Crystal, Space group, Functional, Incompressibility [GPa]
orthorhombic Sc₂NiSi, No. 38, r²SCAN+rVV10, 102